According to optB86b-vdW, Rh2NiZn4 (space group I4/mmm) has a calculated energy band gap of 0.0 eV.